With DFT-r2SCAN, we obtain for Au₂Zn₇ in P3̄m1 an unscreened Drude plasma energy of 8.24 eV, a minimum unscreened plasma energy over polarizations of 7.80 eV, an energy of the lowest-lying plasmon of 13.00 eV, a plasmonic FOM (−Re ε/Im ε) at 633 nm of 0.74, a solar energy absorption of an opaque layer of 22 % and a visible light transmittance of a 10 nm film of 14 %. Calculations on CaMg₂Zn₆ in P6/mmm with DFT-r2SCAN yield an unscreened Drude plasma energy of 6.23 eV, a minimum unscreened plasma energy over polarizations of 5.79 eV, an energy of the lowest-lying plasmon of 11.61 eV, a plasmonic FOM (−Re ε/Im ε) at 633 nm of 1.3, a solar energy absorption of an opaque layer of 21 % and a visible light transmittance of a 10 nm film of 21 %.